[LDA] ordered Sc0.75In0.25N in P4/mmm, ε_[001] = +0.5%, uniaxial: energy relative to the unstrained structure = 0.259 meV per atom, σ (uniaxial, tension positive) = 1.529 GPa
[PBEsol] Br2 Cl4 Cs2 Se1 in I4/mmm, -3% (001) biaxial strain: energy relative to the unstrained structure = 3.915 meV per atom, average in-plane stress (σxx + σyy)/2 (tensile > 0) = -0.720 GPa
[PET-OMAD-S (machine-learned potential)] ordered Sr0.5Ca0.5HfN2 in P4mm, +1.6% (001) biaxial strain: energy relative to the unstrained structure = 5.021 meV per atom, average in-plane stress (σxx + σyy)/2 (tensile > 0) = 3.167 GPa
[r2SCAN+D3(BJ)-ATM] Cs2LiTlCl6 (cesium lithium thallium chloride) in Fm-3m, +1.5% (001) biaxial strain: energy relative to the unstrained structure = 1.478 meV per atom, average in-plane stress (σxx + σyy)/2 (tensile > 0) = 0.538 GPa